Computed values

When Ir1 Ni3 (No. 166) is calculated with PBE, the electronic DOS in a window of about ±0.4 eV centered on the Fermi energy is 1.556 states/eV per atom, the spin polarization near E_F is -40.65 % and the largest local spin magnetic moment μ_spin is 0.718 μB. We ran optB88-vdW on In2NAs (P-4m2) and found that its electronic DOS in a window of about ±0.4 eV centered on the Fermi energy is 0.230 states/eV per atom. When NbPbSi2C2Sn2 (Pm) (1 + 1 superlattice) is calculated with PBEsol+SOC, the electronic DOS in a window of about ±0.4 eV centered on the Fermi energy is 0.326 states/eV per atom. We ran PBE on In2 Mn1 Ni1 (No. 123) and found that its electronic DOS in a window of about ±0.4 eV centered on the Fermi energy is 0.579 states/eV per atom, its spin polarization near E_F is -19.83 % and its largest local spin magnetic moment μ_spin is 3.277 μB. When dhcp palladium is calculated with revPBE (remark: doubtful), the electronic DOS in a window of about ±0.4 eV centered on the Fermi energy is 1.708 states/eV per atom. We ran rSCAN on Ti2AlN MAX phase and found that its electronic DOS in a window of about ±0.4 eV centered on the Fermi energy is 0.428 states/eV per atom. When SrCo2As2 (I4/mmm) is calculated with TPSS, the electronic DOS in a window of about ±0.4 eV centered on the Fermi energy is 0.678 states/eV per atom, the spin polarization near E_F is 20.07 % and the largest local spin magnetic moment μ_spin is 0.544 μB. We ran r2SCAN on L10 AgPd ((1,1) superlattice) and found that its electronic DOS in a window of about ±0.4 eV centered on the Fermi energy is 0.465 states/eV per atom, its free-carrier plasma energy averaged over all directions is 6.741 eV, its in-plane Drude plasma frequency is 6.962 eV, its intraband plasma energy for polarisation parallel to the c axis is 6.276 eV, its directionally averaged resistivity–mean free path product is 9.904 10⁻¹⁶ Ω m² and its bulk resistivity × MFP, basal plane is 8.859 10⁻¹⁶ Ω m². When ZrTiSiGe (Pm) (1 + 1 superlattice) is calculated with PW91, the electronic DOS in a window of about ±0.4 eV centered on the Fermi energy is 0.391 states/eV per atom. We ran PBE on CoNiCu (P3m1) and found that its electronic DOS in a window of about ±0.4 eV centered on the Fermi energy is 1.097 states/eV per atom, its spin polarization near E_F is -65.83 % and its largest local spin magnetic moment μ_spin is 1.668 μB. We ran rSCAN on nickel monocarbide (NiC) (No. 63) and found that its electronic DOS in a window of about ±0.4 eV centered on the Fermi energy is 0.493 states/eV per atom. We ran PBE on LiAgF (P2/m) (1 + 1 superlattice) and found that its electronic DOS in a window of about ±0.4 eV centered on the Fermi energy is 0.092 states/eV per atom. When Ce1 Cu2 P4 Y1 Zn2 (No. 6) ((1,1) superlattice) is calculated with r2SCAN, the electronic DOS in a window of about ±0.4 eV centered on the Fermi energy is 0.529 states/eV per atom, the spin polarization near E_F is 83.63 % and the largest local spin magnetic moment μ_spin is 0.725 μB. When C2 Si1 Ta1 (No. 122) is calculated with LDA, the electronic DOS in a window of about ±0.4 eV centered on the Fermi energy is 0.471 states/eV per atom. When Ge1 Hg2 N4 Si1 (No. 156) ((1,1) superlattice) is calculated with PBE (remark: doubtful), the electronic DOS in a window of about ±0.4 eV centered on the Fermi energy is 0.117 states/eV per atom. When Co1 Fe1 P1 S1 Sb2 (No. 6) ((1,1) superlattice) is calculated with RPBE, the electronic DOS in a window of about ±0.4 eV centered on the Fermi energy is 0.392 states/eV per atom, the spin polarization near E_F is -21.29 % and the largest local spin magnetic moment μ_spin is 0.813 μB.